Computed values

crystal, space group, system, functional, result
α-O₃SiSr, #15, -, r2SCAN, electronic dielectric permittivity ε_el (r2SCAN meta-GGA) 2.63
CaNNi, #131, (001) slab, r2SCAN, r2SCAN molecular adsorption energy of CO₂ -1.69 eV